| Compound | Symmetry | Case | Method | Remark | Result |
|---|---|---|---|---|---|
| wurtzite GaN | P63mc | interstitial Ar | DFT-HSE06 | the carriers may be the host's own; a lower state may be missing; the host's gap may be too narrow; this method missed its lab check | (+2/+1) CTL above the VBM 0.72 eV; (+2/+1) CTL below the CBM 2.50 eV; (+1/0) CTL above the VBM 1.37 eV; (+1/0) CTL below the CBM 1.84 eV |
| Cu(acac)2 adsorbed on Al-terminated θ-CuAl2(001) precovered with 1.6 acac per nm² | - | 1.83 nm² cell, acac: acetylacetonate | RPBE//rev-vdW-DF2 | the same calculation in rev-vdW-DF2 missed its lab check on clean surfaces; the surface itself rearranges; the layer rearranges into a higher form than its reference, and a lower one may exist; it may split as it lands; a bond is so stretched that an adsorbate may be little more than its pieces | weakening of adsorption relative to the clean surface (positive if weaker) 1.36 eV |
| Sc-Ta co-doped Pbcn HfO2 (6.25 cat.% Sc, 6.25 cat.% Ta) | - | stress-free, Hf28Sc2Ta2O64 SQS supercell, one configuration | DFT-PBEsol | not checked against measurements | energy referenced to the polar Pca21 structure 51.4 meV per formula unit |
| gas-phase dissociative ionization e⁻ + InMe3(py) → InMe2(py)⁺ + CH3 + 2 e⁻ | - | py: pyridine | B2GP-PLYP-D3(BJ)//ωB97X-D3(BJ) | not checked against measurements | thermodynamic threshold energy at 0 K 7.43 eV |
| amorphous HfO2 with 6.7×10¹⁴ F atoms/cm² | - | ligand transfer F* + SOCl2 → Cl* + SOFCl, which hands Cl to a top Hf atom (originally bonded to 5 F and 1 O), 1.19 nm² slab cell | transition-state theory on RPBE//r2SCAN+rVV10 | r2SCAN+rVV10 missed its lab check on barriers; a higher saddle may lie on the way; a lower path may exist; one patch of a glass that a learned potential made; the barrier may be largely the molecule's release from another site; the surface is metastable, as it has a lower form | log10 r (r in s⁻¹ per free site) from the gas phase at 1 Torr, 150 °C -12.5; log10 r (r in s⁻¹ per free site) from the gas phase at 1 Torr, 250 °C -10.0; log10 r (r in s⁻¹ per free site) from the gas phase at 1 Torr, 350 °C -8.2 |
| amorphous InGaZnO4 of low density (5.53 g/cm³) | - | In atom (bonded to 5 O at 2.09 to 2.19 Å), defect-free, quenched sample 3 | HSE06 on r2SCAN geometries | such values missed their lab check, which had only other elements; a learned potential made the glass | nuclear quadrupole interaction constant C_Q(¹¹⁵In) -152 MHz |
| F-for-O substitution in amorphous Ga-Zn oxide with 1 Ga to every 5 Zn | - | site-averaged, E_F at the CBM, relative to ½F2 and ½O2 | HSE06 (relaxed in HSE06) | a learned potential made the glass; not checked against measurements; some of its traps are shallow in r2SCAN, and may ionise in a larger cell | formation energy in charge state -1 0.21 eV |
| calcium- and zirconium-codoped wurtzite AlN, with 8.33% and 8.33% of cation sites occupied, respectively | - | (0001) film, +2% epitaxial strain, one Al40Ca4Zr4N48 SQS supercell | DFT-r2SCAN | not checked against measurements | a-axis lattice parameter 3.275 Å; lattice constant c 4.973 Å |